Simulation summary

| formula | space group | system | method | result |
|---|---|---|---|---|
| HgGa<sub>2</sub>Se<sub>2</sub> | P-3m1, no. 164 | - | HSE06+D3 | computed energy band gap 0.23 eV |
| Er<sub>4</sub>Al | I4/mmm, no. 139 | - | r2SCAN, with independent particles | extinction coefficient k of the film at 193 nm 1.50; film refractive index at 193 nm 1.13 |
| GaSbO4 | P21/c | temperature: 300 | Boltzmann equation in PET-MAD, on a structure that the potential relaxed and DFT didn't | average lattice thermal conductivity at room temperature from the Boltzmann transport equation with a machine-learned potential 19.08 W/(m K); κ<sub>L</sub> along the highest-κ<sub>L</sub> direction (BTE, MLIP, 300 K) 24.22 W/(m K); phonon thermal conductivity κ<sub>ph</sub> in the direction where it is lowest, from the Boltzmann equation with an ML potential at room temperature 15.63 W/(m K); max/min LTC anisotropy at room temperature (MLIP-BTE) 1.55; average lattice thermal conductivity without isotope scattering at room temperature from the Boltzmann transport equation with a machine-learned interatomic potential 19.27 W/(m K); avg. phonon linewidth/frequency (300 K, BTE, ML potential) 1.12 % |
| B1 SrTe | - | - | r2SCAN+rVV10 | magnetic moment per atom 0.00 μB per atom |